r²SCAN run on Zr4Ga3Al [Pmm2] finished: unscreened plasma energy of the conduction electrons = 3.91 eV, minimum unscreened plasma energy over polarizations = 2.85 eV, lowest volume plasmon energy E_p = 15.76 eV, α_s (opaque sample) = 49 %, daylight transmittance of a 10 nm film = 36 %, width of the energy range where the principal components of Re ε differ in sign = 0.00 eV
r2SCAN+rVV10 run on SrMgBi2 [P4/nmm] finished: unscreened plasma energy of the conduction electrons = 4.70 eV, minimum unscreened plasma energy over polarizations = 0.30 eV, lowest volume plasmon energy E_p = 1.69 eV, extent of the optically clear region above the plasmon energy = 0.00 eV, α_s (opaque sample) = 51 %, daylight transmittance of a 10 nm film = 48 %
r²SCAN run on Lu2Au2In [P4/mbm] finished: unscreened plasma energy of the conduction electrons = 4.37 eV, minimum unscreened plasma energy over polarizations = 3.28 eV, lowest volume plasmon energy E_p = 13.92 eV, localised surface plasmon Q factor (−ε_1/ε_2) for 633 nm light = 0.60, α_s (opaque sample) = 35 %, daylight transmittance of a 10 nm film = 35 %
r²SCAN run on Y3PtGa3Sn2 [P-62m] finished: unscreened plasma energy of the conduction electrons = 3.68 eV, minimum unscreened plasma energy over polarizations = 3.53 eV, lowest volume plasmon energy E_p = 14.17 eV, α_s (opaque sample) = 46 %, daylight transmittance of a 10 nm film = 17 %, width of the energy range where the principal components of Re ε differ in sign = 0.00 eV
r²SCAN run on Ca2Au2InAl3 [Cm] finished: unscreened plasma energy of the conduction electrons = 4.48 eV, minimum unscreened plasma energy over polarizations = 3.93 eV, lowest volume plasmon energy E_p = 12.78 eV, α_s (opaque sample) = 42 %, daylight transmittance of a 10 nm film = 21 %, width of the energy range where the principal components of Re ε differ in sign = 0.00 eV
r²SCAN run on Ba2Mg4ZnIn3 [P-4m2] finished: unscreened plasma energy of the conduction electrons = 4.12 eV, minimum unscreened plasma energy over polarizations = 3.62 eV, lowest volume plasmon energy E_p = 10.06 eV, localised surface plasmon Q factor (−ε_1/ε_2) for 633 nm light = 0.13, α_s (opaque sample) = 38 %, daylight transmittance of a 10 nm film = 35 %
r²SCAN run on Nb11W [Immm] finished: unscreened plasma energy of the conduction electrons = 6.77 eV, minimum unscreened plasma energy over polarizations = 6.72 eV, lowest volume plasmon energy E_p = 10.57 eV, localised surface plasmon Q factor (−ε_1/ε_2) for 633 nm light = 0.16, α_s (opaque sample) = 31 %, daylight transmittance of a 10 nm film = 21 %
r²SCAN run on Nd2Re3Si5 [P4/mnc] finished: unscreened plasma energy of the conduction electrons = 1.77 eV, minimum unscreened plasma energy over polarizations = 1.18 eV, lowest volume plasmon energy E_p = 18.42 eV, α_s (opaque sample) = 53 %, daylight transmittance of a 10 nm film = 29 %, width of the energy range where the principal components of Re ε differ in sign = 0.00 eV
r²SCAN run on Rb4PbPa3O12 [Im-3m] finished: unscreened plasma energy of the conduction electrons = 1.61 eV, lowest volume plasmon energy E_p = 0.88 eV, extent of the optically clear region above the plasmon energy = 0.25 eV, α_s (opaque sample) = 85 %, daylight transmittance of a 10 nm film = 94 %, avg. Im ε_inter for λ from 800 to 2500 nm = 1.8
r²SCAN run on Ti2AsN [R3m] finished: unscreened plasma energy of the conduction electrons = 2.39 eV, minimum unscreened plasma energy over polarizations = 2.19 eV, lowest volume plasmon energy E_p = 16.86 eV, α_s (opaque sample) = 45 %, daylight transmittance of a 10 nm film = 23 %, width of the energy range where the principal components of Re ε differ in sign = 0.00 eV
r²SCAN run on YZrAs [P4/nmm] finished: unscreened plasma energy of the conduction electrons = 3.51 eV, minimum unscreened plasma energy over polarizations = 2.20 eV, lowest volume plasmon energy E_p = 16.61 eV, α_s (opaque sample) = 52 %, daylight transmittance of a 10 nm film = 37 %, width of the energy range where the principal components of Re ε differ in sign = 0.00 eV
r²SCAN run on Ca2MgIn8 [P4/mmm] finished: unscreened plasma energy of the conduction electrons = 5.97 eV, lowest volume plasmon energy E_p = 11.28 eV, localised surface plasmon Q factor (−ε_1/ε_2) for 633 nm light = 1.5, α_s (opaque sample) = 18 %, daylight transmittance of a 10 nm film = 22 %, width of the energy range where the principal components of Re ε differ in sign = 0.00 eV
r²SCAN run on Au5InSb [P4/mmm] finished: unscreened plasma energy of the conduction electrons = 6.58 eV, minimum unscreened plasma energy over polarizations = 6.44 eV, localised surface plasmon Q factor (−ε_1/ε_2) for 633 nm light = 1.5, α_s (opaque sample) = 20 %, daylight transmittance of a 10 nm film = 29 %, width of the energy range where the principal components of Re ε differ in sign = 0.00 eV
r²SCAN run on Zr2Ni9Ga [P4/mmm] finished: unscreened plasma energy of the conduction electrons = 2.28 eV, minimum unscreened plasma energy over polarizations = 2.06 eV, lowest volume plasmon energy E_p = 15.38 eV, localised surface plasmon Q factor (−ε_1/ε_2) for 633 nm light = 0.19, α_s (opaque sample) = 38 %, daylight transmittance of a 10 nm film = 15 %
r²SCAN run on CaCu3Si2 [C2/m] finished: unscreened plasma energy of the conduction electrons = 4.77 eV, minimum unscreened plasma energy over polarizations = 3.70 eV, lowest volume plasmon energy E_p = 15.13 eV, localised surface plasmon Q factor (−ε_1/ε_2) for 633 nm light = 0.67, α_s (opaque sample) = 38 %, daylight transmittance of a 10 nm film = 43 %
r²SCAN run on SrTiRh [P4/nmm] finished: unscreened plasma energy of the conduction electrons = 2.59 eV, minimum unscreened plasma energy over polarizations = 1.38 eV, lowest volume plasmon energy E_p = 10.61 eV, α_s (opaque sample) = 51 %, daylight transmittance of a 10 nm film = 32 %, width of the energy range where the principal components of Re ε differ in sign = 0.04 eV